At the r²SCAN+rVV10 level, an F atom (bonded to 2 Hf of the surface) of reacted NF3 (split into NO (with O from the slab, on O) and 3 × F (on Hf)) on hydroxylated m-HfO2(001) at a bridging OH coverage of 7.6 nm⁻² (θ = 0.95 nm⁻²) (remark: other products may be lower) shows a shortest F–Hf_surf bond distance of 2.13 Å, a d_max(F–Hf_surf) of 2.17 Å and a Δz above the uppermost heavy atom of the adsorbate-free surface of -0.1 Å.